Calculated properties

At the r2SCAN meta-GGA level, monoclinic ordered K₀.₅Rb₀.₅CdCoCl₆ in C2, #5 shows a ⟨d⟩ from the Co site to its 6 NNs of 2.265 Å. At the r2SCAN meta-GGA level, monoclinic calcium cobalt bismuth oxide (Ca₂CoBiO₆) in C2/m, #12 shows a ⟨d⟩ from the Co site to its 6 NNs of 1.925 Å. At the DFT (PBEsol) level, monoclinic bismuth ruthenium cobalt oxide (Bi₂RuCoO₆) in C2/m, #12 shows a ⟨d⟩ from the Co site to its 6 NNs of 1.928 Å. According to r2SCAN+rVV10, monoclinic CoTeCl in C2/m, #12 has a ⟨d⟩ from the Co site to its 6 NNs of 2.437 Å. At the r2SCAN+D3(BJ) level, CoV2S6 in C2/m shows a ⟨d⟩ from the Co site to its 6 NNs of 2.260 Å.